hcp elemental silver / PBE / DOS near E$_{F}$ (about ±0.2 eV): 0.283 states/eV per atom / average Fermi velocity: 13.52 10⁵ m/s / Voigt–Reuss–Hill shear modulus: 28.17 GPa / E$_{Hill}$: 76.60 GPa / stiffness matrix element C11: 137.9 GPa / stiffness matrix element C12: 81.35 GPa [experimental value: Ag (Fm-3m): Young's modulus = 79 GPa (polycrystal, 291 K, worked, static or longitudinal vibrations); Ag (fcc, Fm-3m): shear modulus = 29 GPa]
MgZn$_{4}$S$_{3}$Se$_{2}$ (space group No. 160), biaxial ε$_{∥}$ = -1.6%, (0001) plane / vdW-DF-cx / calculated electronic band gap: 1.74 eV
potassium aluminum tetrafluoride (space group No. 119) / PET-MAD-S 1.6 (machine-learned potential) / Voigt–Reuss–Hill shear modulus: 11.09 GPa / E$_{Hill}$: 29.22 GPa / stiffness matrix element C11: 49.04 GPa / stiffness matrix element C12: 25.79 GPa / stiffness matrix element C13: 15.16 GPa / stiffness matrix element C33: 35.87 GPa
Be$_{2}$TaVGa$_{2}$ (space group No. 187) / LDA (remark: doubtful: it includes the strain energy of another functional's geometry) / formation enthalpy: -0.12 eV/atom
CoIr (space group No. 166), in the CoFe lattice / PBE / DOS near E$_{F}$ (about ±0.2 eV): 1.139 states/eV per atom / average Fermi velocity: 4.619 10⁵ m/s / spin polarisation in the vicinity of the Fermi level: 8.67 % / maximum atom-resolved spin moment: 0.750 μ_B
Li3PS4 (space group I-42m), +1.5% biaxial strain in the (110) plane / PBE (remark: doubtful) / electron effective mass: 1.10 mₑ
Li$_{3}$Au$_{3}$PAs (space group No. 156) / PBEsol / volume per atom: 16.4 Å^3/atom
MgZn4O5 (space group R3m) / PBEsol+D3(BJ) / directionally averaged hole effective mass (harmonic mean): 0.538 mₑ